Computed values

NiCoGeSi, thin (001)-oriented layer, thickness t ≈ 9 Å (ordered-cell indices)
functional: DFT (PBE)
D(E) averaged from about 0.2 eV below to about 0.2 eV above EF: 0.492 states/eV per atom

monoclinic ZnMgSi2N4 in Pc, monoclinic, neutral Zn on the Mg site, 32-site supercell
functional: DFT (PBEsol)
mean outward displacement of first-shell atoms from the defect site: -0.027 Å
displacement d_max of the most displaced host atom: 0.044 Å

B1 NbC, (001) surface, 4.4 Å thin film
functional: DFT-LDA
D(E) averaged from about 0.2 eV below to about 0.2 eV above EF: 0.368 states/eV per atom

tetragonal Ti2SrBaO6 in P4mm, tetragonal, substitutional N impurity at the O site (site 2 of 4), 1 out of 24
functional: DFT (PBE)
remark: doubtful
largest local magnetic moment (spin contribution): 0.406 μ_B

orthorhombic NiCoTi2Si2 in Pmn21, orthorhombic, (100) surface, 5.5 Å thin film
functional: DFT (PBE)
average nearest-neighbor distance: 2.377 Å
distance between the top and bottom atomic planes of the slab: 4.016 Å
minimum distance between any two atoms: 2.282 Å

rutile IrO2, (100) surface, 4.5 Å thin film
functional: DFT (PBE)
surface energy σ: 1.76 J m⁻²

gamma-InSe, freestanding sheet, 1L
functional: HSE06@PBE
calculated direct gap Eg,dir: 2.364 eV
experimental value: bulk InSe (rhombohedral, R3m): smallest direct gap 1.35 eV

GaScPN in I-4m2
functional: DFT (PBE)
mass per unit volume: 4.449 g/cc
average nearest-neighbor distance: 2.178 Å
unit-cell edge length a: 4.963 Å
c: 9.677 Å
average distance from N to its 6 nearest neighbors: 2.360 Å
average distance from P to its 6 nearest neighbors: 2.594 Å